Simulation summary

HISS run on As dangling bond (backed by two Ga and one As) with O in place of the As near the interface of Al2O3 on As-terminated GaAs(001), 1.2 Å from interface 2 on the GaAs side, bottom As-terminated GaAs(001) surface in contact with Al2O3 (remark: one site in one model; not checked against measurements) finished: passivation reaction energy (negative if exothermic) exchanging atoms with O2 molecules and grey As (Fermi level at mid-gap of GaAs) = -0.67 eV